Computed values

Compound & Symmetry & System & Theory & Remark & Result \\
\hline
wurtzite aluminium nitride & - & substitutional C on the N site next to substitutional O on the N site (CN–ON), charge +1, spin 1/2, about C1 symmetry, nucleus: O with 4 Al at 1.93 to 1.96 Å, part of the defect, 3.13 Å from the atom with the most spin & r²SCAN on HSE06 geometries & in a test radical the isotropic part was over 25% off the all-electron value & isotropic ¹⁷O hyperfine coupling a 1.87 MHz; axial ¹⁷O hyperfine coupling b (A∥ = a + 2b) -0.08 MHz \\
α-Al2O3 & R-3c & Ca on Al's site next to Si on Al's site, charge +1, spin 1/2, about C1 symmetry, nucleus: O with 4 Al at 1.87 to 2.18 Å and 1 O at 2.12 Å, with the most spin & r²SCAN on HSE06 geometries & in a test radical the isotropic part was over 25% off the all-electron value & isotropic ¹⁷O hyperfine coupling a -79.6 MHz; axial ¹⁷O hyperfine coupling b (A∥ = a + 2b) -74.8 MHz \\
anatase titanium(IV) oxide & I41/amd & substitutional Y on the Ti site next to substitutional Y on the Ti site (YTi–YTi), charge -1, spin 1/2, about C1 symmetry, nucleus: O with 3 Ti at 1.93 to 1.97 Å, 2.76 Å from the atom with the most spin, mean of 2 alike & DD-PBE0 on HSE06 geometries & - & isotropic ¹⁷O hyperfine coupling a -5.55 MHz; axial ¹⁷O hyperfine coupling b (A∥ = a + 2b) -4.40 MHz; quadrupole coupling eQVzz/h of ¹⁷O -1.10 MHz; net spin on the atom (in its Voronoi cell) 0.024 electrons \\
monoclinic zirconium(IV) oxide & P21/c & substitutional Tc on the Zr site (TcZr), charge +2, spin 1/2, about C1 symmetry, nucleus: O with 1 Tc at 1.99 Å and 3 Zr at 2.24 to 2.44 Å, 1.99 Å from the atom with the most spin & PBEsol on HSE06 geometries & - & isotropic ¹⁷O hyperfine coupling a -1.36 MHz; axial ¹⁷O hyperfine coupling b (A∥ = a + 2b) -9.78 MHz; quadrupole coupling eQVzz/h of ¹⁷O -4.59 MHz; net spin on the atom (in its Voronoi cell) 0.056 electrons \\
monoclinic gallium sesquioxide & - & substitutional Be on the Ga site next to substitutional In on the Ga site (BeGa–InGa), charge +1, spin 1, on the Ga site with 4 O at a mean 1.84 Å and the Ga site with 6 O at a mean 2.00 Å, about C1 symmetry, nucleus: O with 1 Be at 1.73 Å and 2 Ga at 1.93 to 2.11 Å, 2.59 Å from the atom with the most spin & r²SCAN on HSE06 geometries & in a test radical the isotropic part was over 25% off the all-electron value & isotropic ¹⁷O hyperfine coupling a -48.7 MHz; axial ¹⁷O hyperfine coupling b (A∥ = a + 2b) -50.9 MHz \\
monoclinic hafnium(IV) oxide & P21/c & substitutional Ti on the Hf site next to substitutional Zr on the Hf site (TiHf–ZrHf), charge +1, spin 1/2, about C1 symmetry, nucleus: O with 3 Hf at 2.15 to 2.24 Å and 1 Ti at 2.24 Å, 2.83 Å from the atom with the most spin & PBEsol on HSE06 geometries & - & isotropic ¹⁷O hyperfine coupling a -0.61 MHz; axial ¹⁷O hyperfine coupling b (A∥ = a + 2b) -2.53 MHz; quadrupole coupling eQVzz/h of ¹⁷O -1.48 MHz; net spin on the atom (in its Voronoi cell) 0.014 electrons \\
antiferrodistortive strontium titanium trioxide & - & substitutional Ag on the Ti site (AgTi), charge 0, spin 1/2, about C1 symmetry, nucleus: O with 1 Ag at 1.97 Å, 1 Ti at 2.02 Å and 3 Sr at 2.59 to 2.83 Å, 1.97 Å from the atom with the most spin & PBEsol on HSE06 geometries & this charge is never the stable one; some of the distortion may be the host's own & isotropic ¹⁷O hyperfine coupling a -11.6 MHz; axial ¹⁷O hyperfine coupling b (A∥ = a + 2b) -6.32 MHz; quadrupole coupling eQVzz/h of ¹⁷O -8.68 MHz; net spin on the atom (in its Voronoi cell) 0.036 electrons \\
MgO & Fm-3m & Li on Mg's site next to Na on Mg's site, charge -1, spin 1/2, about Cs symmetry, nucleus: O with 4 Mg at 2.00 to 2.05 Å, 1 Li at 2.11 Å and 1 Na at 2.20 Å, 3.27 Å from the atom with the most spin & HSE06 & HSE06, which gave the structure, may spread the hole too far & isotropic ¹⁷O hyperfine coupling a -3.61 MHz; axial ¹⁷O hyperfine coupling b (A∥ = a + 2b) -6.64 MHz; quadrupole coupling eQVzz/h of ¹⁷O 0.95 MHz; field-gradient asymmetry η 0.38; net spin on the atom (in its Voronoi cell) 0.039 electrons; net s spin on the atom (in its PAW sphere) 0.001 electrons \\
HfZrO4 & Pc & W on Hf's site next to interstitial O, polar orthorhombic phase, Hf and Zr in alternate (001) planes, charge -1, spin 1/2, about C1 symmetry, nucleus: O with 1 W at 1.85 Å and 2 Zr at 2.30 to 2.38 Å, part of the defect, 1.85 Å from the atom with the most spin & HSE06 & - & isotropic ¹⁷O hyperfine coupling a 3.10 MHz; axial ¹⁷O hyperfine coupling b (A∥ = a + 2b) 1.99 MHz; quadrupole coupling eQVzz/h of ¹⁷O 3.59 MHz; field-gradient asymmetry η 0.26; net spin on the atom (in its Voronoi cell) -0.004 electrons; net s spin on the atom (in its PAW sphere) -0.001 electrons \\
hexagonal La2O3 & P-3m1 & Mn on La's site, charge +2, spin 1, about C3v symmetry, nucleus: O with 6 La at 2.46 to 2.86 Å, 5.83 Å from the atom with the most spin, mean of 3 alike & HSE06 & - & isotropic ¹⁷O hyperfine coupling a -0.42 MHz; axial ¹⁷O hyperfine coupling b (A∥ = a + 2b) -0.19 MHz; quadrupole coupling eQVzz/h of ¹⁷O 0.76 MHz; field-gradient asymmetry η 0.65; net spin on the atom (in its Voronoi cell) 0.002 electrons; net p spin on the atom (in its PAW sphere) 0.001 electrons \\
h-boron nitride & - & substitutional Mg on the B site next to substitutional O on the N site (MgB–ON), at the measured lattice, charge +1, spin 1/2, about Cs symmetry, nucleus: O with 2 B at 1.41 Å and 1 Mg at 1.95 Å, part of the defect, 2.78 Å from the atom with the most spin & HSE06 & - & isotropic ¹⁷O hyperfine coupling a 5.36 MHz; axial ¹⁷O hyperfine coupling b (A∥ = a + 2b) 0.28 MHz; quadrupole coupling eQVzz/h of ¹⁷O -5.47 MHz; field-gradient asymmetry η 0.84; net spin on the atom (in its Voronoi cell) 0.000 electrons; net s spin on the atom (in its PAW sphere) -0.001 electrons \\
HfSiO4 (hafnium(IV) silicate) & I41/amd & substitutional Cu on the Hf site (CuHf), charge -1, spin 1, about C2v symmetry, nucleus: O with 1 Si at 1.63 Å and 2 Hf at 2.13 to 2.29 Å, 4.44 Å from the atom with the most spin, mean of 2 alike & PBEsol on HSE06 geometries & - & isotropic ¹⁷O hyperfine coupling a -1.83 MHz; axial ¹⁷O hyperfine coupling b (A∥ = a + 2b) -1.87 MHz; quadrupole coupling eQVzz/h of ¹⁷O -2.81 MHz; net spin on the atom (in its Voronoi cell) 0.022 electrons \\
alpha-quartz germanium(IV) oxide & P3121 & substitutional N on the O site next to substitutional Y on the Ge site (NO–YGe), charge 0, spin 1, about C1 symmetry, nucleus: O with 1 Ge at 1.70 Å and 1 Y at 2.08 Å, 2.91 Å from the atom with the most spin & PBEsol on HSE06 geometries & - & isotropic ¹⁷O hyperfine coupling a -4.33 MHz; axial ¹⁷O hyperfine coupling b (A∥ = a + 2b) -3.34 MHz; quadrupole coupling eQVzz/h of ¹⁷O -5.67 MHz; net spin on the atom (in its Voronoi cell) 0.041 electrons \\
quartz (silicon(IV) oxide) & P3221 & substitutional Hf on the Si site next to substitutional Hf on the Si site (HfSi–HfSi), charge -1, spin 1/2, about C1 symmetry, nucleus: O with 1 Si at 1.58 Å and 1 Hf at 1.95 Å, 3.7 Å from the atom with the most spin & PBEsol on HSE06 geometries & - & isotropic ¹⁷O hyperfine coupling a -30.9 MHz; axial ¹⁷O hyperfine coupling b (A∥ = a + 2b) -2.83 MHz; quadrupole coupling eQVzz/h of ¹⁷O -2.81 MHz; net spin on the atom (in its Voronoi cell) 0.068 electrons \\
bixbyite yttrium sesquioxide & - & substitutional N on the O site next to substitutional N on the O site (NO–NO), charge +1, spin 1/2, about C2 symmetry, nucleus: O with 4 Y at 2.25 to 2.32 Å, 3.56 Å from the atom with the most spin, mean of 2 alike & r²SCAN on HSE06 geometries & in a test radical the isotropic part was over 25% off the all-electron value & isotropic ¹⁷O hyperfine coupling a -0.36 MHz; axial ¹⁷O hyperfine coupling b (A∥ = a + 2b) 0.42 MHz \\
zircon-type ZrSiO4 & - & substitutional Al on the Si site (AlSi), charge +1, spin 1, about C2 symmetry, nucleus: O with 1 Al at 1.79 Å and 2 Zr at 2.23 to 2.38 Å, with the most spin, mean of 2 alike & DD-PBE0 on HSE06 geometries & a lower, rearranged state exists & isotropic ¹⁷O hyperfine coupling a -23.9 MHz; axial ¹⁷O hyperfine coupling b (A∥ = a + 2b) -62.8 MHz; quadrupole coupling eQVzz/h of ¹⁷O -14.6 MHz; net spin on the atom (in its Voronoi cell) 0.857 electrons \\